First-principles data

a mean-field microkinetic model on RPBE//rev-vdW-DF2 (worse than guessing on published processes) gives thermal TiSi2 ALD (first pulse: TiBr4, second pulse: SiH3N(CH3)2, substrate: Si-terminated TiSi2(111), Strukturbericht C54) (doses: 10 Pa for 2 s then 100 Pa for 10 s, with 5 s purges) (remark: this model missed its lab check; some by-products' volatility is assumed; saturation is unsure, as dense layers rebuild the surface; no growth of TiSi2, with solid SiC favoured; that may be false, as this functional puts deposition too far uphill) a net growth per cycle (GPC) of Si at 100 °C of 0.00 atoms/nm² and a net growth per cycle (GPC) of Ti at 100 °C of 0.00 atoms/nm².
a mean-field microkinetic model on RPBE//rev-vdW-DF2 (worse than guessing on published processes) predicts that thermal ALD of TaSi2 on Si-terminated TaSi2(10-12) from Ta(CH3O)5, then Si3H8 (doses: 10 Pa for 2 s then 100 Pa for 10 s, with 5 s purges) (remark: this model missed its lab check; growth from the precursor alone may be false; the model has no sink for the precursor's carbon, so any that stays limits growth; saturation is unsure, as dense layers rebuild the surface; no growth of TaSi2; that may be false, as this functional puts deposition too far uphill) has a net growth per cycle (GPC) of Si at 100 °C of 0.00 atoms/nm², a net growth per cycle (GPC) of Ta at 100 °C of 0.00 atoms/nm², a net growth per cycle (GPC) of Si at 200 °C of 0.00 atoms/nm², a net growth per cycle (GPC) of Ta at 200 °C of 0.00 atoms/nm², a net growth per cycle (GPC) of Si at 300 °C of 0.00 atoms/nm² and a net growth per cycle (GPC) of Ta at 300 °C of 0.00 atoms/nm².
a mean-field microkinetic model on optB88-vdW//rev-vdW-DF2 (worse than guessing on published processes) gives the thermal ALD cycle WF6 → purge → SiH3Cl → purge for WSi2 on Si-terminated WSi2(112) of the tetragonal phase (doses: 10 Pa for 2 s then 100 Pa for 10 s, with 5 s purges) (remark: this model missed its lab check; some by-products' volatility is assumed; saturation is unsure, as dense layers rebuild the surface; no growth of WSi2; that may be false, as this functional puts deposition too far uphill) a net growth per cycle (GPC) of Si at 100 °C of 0.00 atoms/nm² and a net growth per cycle (GPC) of W at 100 °C of 0.00 atoms/nm².